First-principles data

ordered Sc$_{0.5}$Al$_{0.5}$N [P$\bar{4}$m2] (+2% (001) biaxial strain) was studied in DFT (r2SCAN) (remark: without LO-TO splitting), where its highest zone-center phonon equals 644 cm-1. Within DFT (r2SCAN), Al6Si5 [R-3c] (-2.4% biaxial strain in the (0001) plane) is found to have a lowest optical phonon at the zone centre (negative if imaginary) of 65.89 cm⁻¹.